Calculated properties

nitrogen substituting for oxygen near the interface of amorphous HfO2 on amorphous In3GaZn2O8 (0.5 Å into the amorphous HfO2 from interface 1, at a site bonded to 2 Hf + 1 In + 1 Zn) was studied in HSE06 (remark: one site in one model), where its net spin magnetic moment in charge state -1 equals 0.00 μB, its closest-neighbor bond length of the N atom, to Zn, charge state -1 equals 1.960 angstrom and its Q(N) from IAO analysis, charge state -1 equals -1.12 e.

the N_O defect near the Al2O3-on-Al0.25Ga0.75N(0001) interface (2.8 Å into the amorphous Al2O3 from interface 1, the Ga face, (0001), of Al0.25Ga0.75N against Al2O3, at a site bonded to 4 Al) was studied in HSE06 (remark: one site in one model), where its net spin magnetic moment in charge state 0 equals 1 μB, its closest-neighbor bond length of the N atom, to Al, charge state 0 equals 1.794 angstrom, its Q(N) from IAO analysis, charge state 0 equals -0.81 e and its Hirshfeld spin population of the most spin-polarized atom, N, charge state 0 equals 0.67 μB.

Within HSE06, an O dangling bond (backed by one Si) with added F near the interface of SiO2 on the polar faces of 4H-SiC (3.3 Å into the amorphous SiO2 from interface 1, the Si face, (0001), of 4H-SiC against SiO2) (remark: one site in one model; the passivant doesn't stay bonded at the defect; the defect moves or rebonds away from this site; its depth differs with its charge) is found to have a net spin magnetic moment in charge state 0 of 2 μB, a closest-neighbor bond length of the F atom, to Si, charge state 0 of 1.595 angstrom, a Q(F) from IAO analysis, charge state 0 of -0.52 e and a Hirshfeld spin population of the most spin-polarized atom, O, charge state 0 of 0.87 μB.

Within HSE06, V_O near the Al2O3/In0.5Ga0.5As(001) interface (As-terminated In0.5Ga0.5As) (1.3 Å into the amorphous Al2O3 from interface 2, the lower As-terminated (001) face of In0.5Ga0.5As against Al2O3, at a site bonded to 3 Al) (remark: one site in one model) is found to have a net spin magnetic moment in charge state +2 of 0.00 μB and a closest Al–Al distance across the vacancy at charge +2 of 3.07 angstrom.

Within HSE06, interstitial O near the interface of nitrided SiO2 on Si(110) (1.9 Å into the Si from interface 1, bonded to 2 Si at charge 0) (remark: one site in one model) is found to have a net spin magnetic moment in charge state 0 of 0.00 μB, a closest-neighbor bond length of the O atom, to Si, charge state 0 of 1.607 angstrom and a Q(O) from IAO analysis, charge state 0 of -0.92 e.

Within HSE06, an O vacancy near the interface of Al2O3 on SiO2 on Si(001) (0.9 Å into the amorphous SiO2 from interface 4, the lower (001) face of Si against SiO2, at a site bonded to 2 Si) (remark: one site in one model) is found to have a net spin magnetic moment in charge state +1 of 1 μB, a closest Si–Si distance across the vacancy at charge +1 of 4.05 angstrom and a Hirshfeld spin population of the most spin-polarized atom, Si, charge state +1 of 0.55 μB.

Sb substitutional at the S site of freestanding single-layer GaS was studied in HSE06 (remark: such sites, shapes and spins missed their lab check), where its total spin magnetization for charge state -1 equals 0.0 μB, its nearest-neighbor Sb–Ga distance in charge state -1 equals 2.59 angstrom and its Bader charge of the Sb atom in charge state -1 equals -0.28 e.

V_O+F near the interface of the HfO2/SiO2/Si(001) stack (0.1 Å into the amorphous SiO2 from interface 1, the upper (001) face of Si against SiO2) was studied in HSE06 (remark: one site in one model), where its net spin magnetic moment in charge state 0 equals 1 μB, its closest-neighbor bond length of the F atom, to Si, charge state 0 equals 1.620 angstrom, its Q(F) from IAO analysis, charge state 0 equals -0.54 e and its Hirshfeld spin population of the most spin-polarized atom, Si, charge state 0 equals 0.47 μB.

V_O with added S near the a-HfO2/a-SiO2 interface (1.2 Å into the amorphous HfO2 from interface 1) was studied in HSE06 (remark: one site in one model; the defect moves or rebonds away from this site), where its net spin magnetic moment in charge state +1 equals 1 μB, its closest-neighbor bond length of the S atom, to Hf, charge state +1 equals 2.583 angstrom, its Q(S) from IAO analysis, charge state +1 equals -0.25 e and its Hirshfeld spin population of the most spin-polarized atom, S, charge state +1 equals 0.76 μB.

aluminum substituting for gallium near the interface of amorphous Al2O3 on amorphous InGaZnO4 (4.0 Å into the amorphous InGaZnO4 from interface 1, at a site bonded to 4 O) was studied in HSE06 (remark: one site in one model), where its net spin magnetic moment in charge state 0 equals 0.00 μB, its closest-neighbor bond length of the Al atom, to O, charge state 0 equals 1.747 angstrom and its Q(Al) from IAO analysis, charge state 0 equals 1.24 e.

a Si dangling bond (backed by three O) with added O near the interface of SiO2 on Si0.75Ge0.25(110) strained to Si (4.3 Å into the amorphous SiO2 from interface 2) was studied in HSE06 (remark: one site in one model), where its net spin magnetic moment in charge state -1 equals 0.00 μB, its closest-neighbor bond length of the O atom, to Si, charge state -1 equals 1.528 angstrom and its Q(O) from IAO analysis, charge state -1 equals -1.04 e.